Computed values

When GaAl3O6 [R-3] is calculated with DFT (PBEsol), the mean atomic volume is 9.4 Å3/atom.